First-principles data

wurtzite zinc monoxide in P6$_{3}$mc, no. 186, Ru$_{Zn}$ center, charge 0, spin 2, about Cs symmetry, nucleus: O with 3 Zn at 1.95 to 1.98 Å and 1 Ru at 2.08 Å, 2.08 Å from the atom with the most spin, mean of 2 alike / HSE / site-projected net spin of p character (PAW sphere): 0.115 electrons
monoclinic hafnium(IV) oxide, Cu$_{i}$–Y$_{Hf}$ complex, charge +1, spin 1/2, about C1 symmetry, nucleus: O with 1 Cu at 1.92 Å and 3 Hf at 2.14 to 2.21 Å, 1.92 Å from the atom with the most spin / HSE / site-projected net spin of p character (PAW sphere): 0.077 electrons
α-quartz silicon(IV) oxide in P3$_{2}$21, no. 154, N$_{O}$–Hf$_{Si}$ complex, charge +1, spin 1, about C1 symmetry, nucleus: O with 2 Si at 1.60 to 1.62 Å, 2.62 Å from the atom with the most spin / HSE / site-projected net spin of p character (PAW sphere): 0.027 electrons
wurtzite AlN in P63mc, Ca on Al's site next to a vacancy of N, charge +1, spin 1/2, about Cs symmetry, nucleus: N with 4 Al at 1.82 to 1.90 Å, 1.82 Å from the atom with the most spin, mean of 2 alike / HSE / site-projected net spin of p character (PAW sphere): 0.020 electrons
m-zirconium(IV) oxide, O$_{i}$–Hf$_{Zr}$ complex, charge +1, spin 1/2, about C1 symmetry, nucleus: O with 1 O at 1.37 Å, 2 Zr at 2.19 to 2.30 Å and 1 Hf at 2.36 Å, 1.37 Å from the atom with the most spin / HSE (remark: this charge is never the stable one) / site-projected net spin of p character (PAW sphere): 0.135 electrons
hafnium zirconate (HfZrO$_{4}$) in Pc, no. 7, Ga$_{Hf}$–F$_{O}$ complex, polar orthorhombic phase, Hf and Zr in alternate (001) planes, charge -1, spin 1/2, on the O site with 2 Hf and 1 Zr at a mean 2.11 Å, about C1 symmetry, nucleus: O with 1 Ga at 1.97 Å, 1 Hf at 2.09 Å and 1 Zr at 2.10 Å, 1.97 Å from the atom with the most spin / HSE (remark: this charge is never the stable one) / site-projected net spin of p character (PAW sphere): 0.058 electrons
alpha-aluminum(III) oxide in R$\bar{3}$c, no. 167, v$_{O}$–Ga$_{Al}$ complex, charge -1, spin 1/2, about C1 symmetry, nucleus: O with 4 Al at 1.85 to 2.02 Å, 2.96 Å from the atom with the most spin / HSE / site-projected net spin of p character (PAW sphere): 0.025 electrons
zircon (ZrSiO$_{4}$), H$_{i}$ center, charge 0, spin 1/2, about C1 symmetry, nucleus: O with 1 H at 0.99 Å, 1 Si at 1.69 Å and 2 Zr at 2.32 to 2.46 Å, 2.32 Å from the atom with the most spin / HSE (remark: this charge is never the stable one) / site-projected net spin of p character (PAW sphere): -0.001 electrons
monoclinic gallium sesquioxide, Si$_{Ga}$–Fe$_{Ga}$ complex, charge +1, spin 5/2, on the Ga site with 4 O at a mean 1.84 Å and the Ga site with 6 O at a mean 2.00 Å, about Cs symmetry, nucleus: O with 2 Ga at 1.84 Å and 1 Fe at 1.96 Å, 1.96 Å from the atom with the most spin / HSE / site-projected net spin of p character (PAW sphere): 0.088 electrons
rock-salt magnesium monoxide, N$_{O}$–B$_{Mg}$ complex, charge -1, spin 1/2, about Cs symmetry, nucleus: O with 5 Mg at 1.97 to 2.05 Å, 2.89 Å from the atom with the most spin / HSE (remark: this charge is never the stable one) / site-projected net spin of p character (PAW sphere): 0.019 electrons
tetragonal rutile tin(IV) oxide, Mo$_{Sn}$ center, charge +1, spin 1/2, about D2h symmetry, nucleus: O with 3 Sn at 2.05 to 2.08 Å, 3.8 Å from the atom with the most spin, mean of 4 alike / HSE / site-projected net spin of p character (PAW sphere): 0.005 electrons
β-trisilicon tetranitride, Hg$_{Si}$ center, charge 0, spin 1, about Cs symmetry, nucleus: N with 2 Si at 1.71 Å and 1 Hg at 2.16 Å, 3.15 Å from the atom with the most spin / HSE / site-projected net spin of p character (PAW sphere): 0.381 electrons
bixbyite In2O3 in Ia-3, N on O's site, charge +2, spin 1/2, about C1 symmetry, nucleus: O with 1 N at 1.39 Å and 2 In at 2.21 to 2.48 Å, 1.39 Å from the atom with the most spin / HSE / site-projected net spin of p character (PAW sphere): 0.214 electrons
hafnon (hafnium(IV) silicate), Y$_{Hf}$ center, charge 0, spin 1/2, about C1 symmetry, nucleus: O with 1 Si at 1.66 Å and 2 Hf at 2.11 to 2.82 Å, with the most spin / HSE (remark: the defect's images may have set the spin's place) / site-projected net spin of p character (PAW sphere): 0.477 electrons
tetragonal strontium titanium trioxide in I4/mcm, no. 140, Rh$_{Ti}$ center, charge +1, spin 1, about C1 symmetry, nucleus: O with 1 Rh at 1.95 Å, 1 Ti at 2.02 Å and 3 Sr at 2.69 to 2.77 Å, 1.95 Å from the atom with the most spin, mean of 2 alike / HSE (remark: some of the distortion may be the host's own) / site-projected net spin of p character (PAW sphere): 0.035 electrons
wurtzite GaN in P63mc, Fe on Ga's site next to Sc on Ga's site, charge +1, spin 2, about C1 symmetry, nucleus: N with 1 Fe at 1.94 Å and 3 Ga at 1.96 to 1.97 Å, 1.94 Å from the atom with the most spin, mean of 2 alike / HSE / site-projected net spin of p character (PAW sphere): 0.098 electrons